| compound | space group | case | theory | result |
|---|---|---|---|---|
| Ag2Sn | P-3m1 | (01-11) surface plane | r²SCAN+rVV10 | work function φ 4.34 eV |
| stannite-type Cu2CdSiTe4 | - | temperature: 900, bands: hse06, carriers: electrons, doping: 19 | perturbation theory (r²SCAN) | AMSET input high-frequency relative permittivity 10.8 |